| formula | space group | case | method | remark | result |
|---|---|---|---|---|---|
| Si(001) 2x1 (rest of the surface covered with Cl) | - | reaction SnH4(g) → SnH3* + H* (dissociative adsorption) at the two atoms of one dimer (bare Si and bare Si), simulation cell of area 2.36 nm² | r2SCAN+rVV10 | - | ZPE correction to the activation energy relative to the adsorbed state 0.00 eV; zero-point energy correction to the transition-state energy relative to the separated reactants 0.04 eV; ZPE correction to the pre-reaction adsorption energy 0.04 eV; zero-point correction to the reaction energy (from the separated reactants to the product) 0.08 eV |
| monoclinic hafnium oxide | - | sodium-on-hafnium substitution, overall spin moment 2 μB when the defect charge is +1, 1 μB when it is 0 | DD-r2SCAN | the same atoms are lower as another defect; the host also self-traps holes; such values missed their lab check | vertical photoionization energy for hole emission from charge state +1 2.69 eV |
| gas-phase reaction Ni(dmp)2 → Ni(dmp) + dmp | - | dmp: 3-dimethylaminopropyl | CCSD(T)//PBE0-D3(BJ) | not checked against measurements; the program warned about an electronic state | ΔH_diss(298 K) of the bond 348.6 kJ/mol |
| interstitial N at the coincidence interface of Al3Sc(111) with N-terminated TiN(111) | - | A = 0.87 nm² per solute, coincidence lattice of 1:4 surface meshes, azimuthal rotation 0°, TiN strained by -3.4% and -3.4% | RPBE | the same calculation in r2SCAN missed its lab check; an idealized interface, with no sites tried inside the TiN; the conductor would break within itself first | Rice-Wang change in work of separation per solute atom, solute on the TiN fracture surface (negative if embrittling) 0.31 eV |
| O vacancy with added 2 H near the interface of orthorhombic Hf0.5Zr0.5O2(100) on amorphous SiO2 | - | depth into orthorhombic Hf₀.₅Zr₀.₅O₂ from interface 1: 0.7 Å | hybrid DFT (HSE06) | one site in one model | total spin magnetization in charge state 0 0.00 μB |
| amorphous SiO₂ surface with an OH density of 4.1 nm⁻² | - | reaction O-[C3H9Si]* + InMe3 → O-InMe2* + [C3H9Si]Me (InMe3 = trimethylindium) at a full inhibitor layer of (dimethylamino)trimethylsilane (bound by SiMe3(NMe2) + H* → SiC3H9* + C2H7N; 2.8 per nm²), less one molecule per cell,, supercell area of 1.45 nm² | r2SCAN+rVV10 | one patch of a glass that a learned potential made; the slab has a lower form | d(Si–C) of the reacting pair at the TS 2.03 Å; d(In–O) of the reacting pair at the TS 2.19 Å; d(Si–O) of the reacting pair at the TS 2.00 Å; d(In–C) of the reacting pair at the TS 2.56 Å |
| an adlayer of (CH3)3CN on Mo(111) | - | 1.55 nm² cell | rev-vdW-DF2 | not checked against measurements | coverage-dependent average formation energy per adsorbate, θ = 0.6 nm⁻², relative to CH₄, NH₃ and H₂ in the gas phase 1.44 eV; coverage-dependent average formation energy per adsorbate, θ = 1.3 nm⁻², relative to CH₄, NH₃ and H₂ in the gas phase 1.44 eV; coverage-dependent average formation energy per adsorbate, θ = 1.9 nm⁻², relative to CH₄, NH₃ and H₂ in the gas phase 1.43 eV; coverage-dependent average formation energy per adsorbate, θ = 2.6 nm⁻², relative to CH₄, NH₃ and H₂ in the gas phase 1.49 eV; coverage-dependent average formation energy per adsorbate, θ = 3.2 nm⁻², relative to CH₄, NH₃ and H₂ in the gas phase 1.57 eV; coverage-dependent average formation energy per adsorbate, θ = 3.9 nm⁻², relative to CH₄, NH₃ and H₂ in the gas phase 1.83 eV |
| dissociation of adsorbed cyclo[C(CH₂CH₃)(SiH)CHCHCHCH] into adsorbed EtCp and SiH on the Ni/Si-terminated (111) surface of NiSi | - | - | harmonic transition-state theory on r2SCAN+rVV10//rev-vdW-DF2 | the same calculation in rev-vdW-DF2 missed its lab check on barriers; the surface itself rearranges | decadic logarithm of the forward rate coefficient in s⁻¹ at 200 °C 7.3; decadic logarithm of the forward rate coefficient in s⁻¹ at 300 °C 8.4; decadic logarithm of the forward rate coefficient in s⁻¹ at 400 °C 9.1 |
| a rearranged form of bare C54-TiSi2(001), after adsorbing 11.5 Cl per nm² | - | 1.57 nm² cell | r2SCAN+rVV10 | a rebuilt layer, which a real surface needn't reach | avg. Bader partial charge prior to modification, surface Ti binding 1 added Cl 1.26 e; mean net atomic charge (Bader) after modification, surface Ti with 1 added Cl neighbors 1.36 e; average initial length of the Ti–Si back bonds left unbroken by the modification, for surface Ti atoms that bond to 1 added Cl 2.653 Å; mean Ti–Si back-bond length after modification, intact back bonds of surface Ti bonded to 1 added Cl 2.687 Å |
| H at the coincidence interface of Cu(111) with bcc Ta(110) | - | areal solute density 1/0.78 nm⁻², commensurate 14:10 surface cells, θ = 10.2°, ε(Ta) = 3.1%, -2.7% | DFT (PBEsol) | the same calculation in r2SCAN missed its lab check; an idealized interface, with no sites tried inside the Ta; the conductor would break within itself first | Rice-Wang change in work of separation per solute atom, solute on the Ta fracture surface (negative if embrittling) -0.60 eV |
| TiN(111), with a full layer of O in the places of the next N, and H on one O in three, carrying the product of O-H* + MoO2Cl2 → O-MoO2Cl* + HCl | - | H2 adsorbed, supercell area of 0.93 nm² | r2SCAN+rVV10 | includes a surface proton's move | shortest H–Mo distance between the molecule and the surface (H in the molecule, Mo in the surface) 2.41 Å; total Bader charge of the adsorbed molecule 0.03 e |
| amorphous In-Ga-Zn oxide (In:Ga:Zn = 1:2:1) | - | Ga atom (with a share of the trapped electrons; neighbours O at 1.87, 1.87 and 1.91 Å; nearest metal In at 2.67 Å; 1.76 Å from the defect) at an O vacancy (charge 0; the missing O was bonded to 1 In, 2 Ga and 1 Zn; nearest metals In at 1.4 Å, Ga at 1.8 Å, Zn at 2.5 Å, Ga at 2.5 Å and Ga at 3.5 Å) | DFT (r2SCAN) | not checked against measurements; a learned potential made the glass; with the core hole its sign may differ | initial-state Ga 1s core-level binding energy shift relative to the Ga average in the defect-free film 0.12 eV; initial-state ΔBE(Ga 1s) vs. the same atom without the defect 0.21 eV |
| fcc Ir | Fm-3m | F migration by the interstitial mechanism, path: the lowest for long-range travel | DFT (PBEsol) | this method missed its lab check | migration volume (positive if pressure raises the barrier) -0.1 Å3; rate of change of the diffusion barrier with equibiaxial tensile strain in the (111) plane, lowest value over orientations -15 meV/%; dE_m/dε for in-plane biaxial strain, (111) plane (ε > 0 in tension, max. over orientations) 19 meV/%; min. dE_m/dε over orientations (uniaxial stress ∥ [100], tensile ε > 0) -17 meV/%; (∂E_m/∂ε)_max over orientations, uniaxial stress along [100], tension positive 37 meV/% |
| water-solvated [Cu(C₂H₃O₂)(H₂O)] complex | - | linear, singlet, ligand bound by 1 carboxyl O; ligand, in any protonation state: acetate | B3LYP-D4/C-PCM with 12 explicit outer waters | - | avg. d(Cu–O_carboxyl) 1.883 Å; mean Cu–O(water) bond distance 1.900 Å; number of hydrogen bonds donated to outer-sphere water molecules 2; number of H-bonds accepted by the solute from the outer waters 4 |
| a shorted capacitor of polar (Pca21) Hf0.5Zr0.5O2 (001) between LaO-ended LaNiO3(001) electrodes | - | 8 cation planes thick, ordered alloy, cubic perovskite LaNiO3 strained to fit the film, abrupt single-domain model, polarization counted from cubic fluorite | RPBE on r2SCAN+rVV10 geometries | not checked against measurements; the electrode is strained by up to 6.2%; an electrode reconstructed | out-of-plane electric field E_film (negative if opposed to the polarization P) -1.7 MV/cm |
| InGaZnO₄ (amorphous, quench rate = 270 K/ps) | - | O atom (bonded to 1 In, 1 Ga and 1 Zn; 3.24 Å from the defect) at interstitial H (charge -1; as H on metal; nearest metals Ga at 1.6 Å, Zn at 3.0 Å, In at 3.0 Å, Zn at 3.1 Å and Ga at 3.2 Å) | HSE06 on r2SCAN geometries | such values missed their lab check; a learned potential made the glass; usually not the lowest form at this charge; includes a lasting rearrangement of the glass | C_Q (e²qQ/h) of ¹⁷O 5.15 MHz |